DFT results

With HSE06 on r2SCAN geometries, we obtain for a Ga atom (bonded to 4 O at 1.79 to 1.88 Å) in a-In-Ga-O (cation ratio In:Ga = 1:1) (quenched sample no. 8, free of defects) (remark: such values missed their lab check; a learned potential made the glass) a ⁷¹Ga quadrupolar coupling constant C_Q of -19.7 MHz.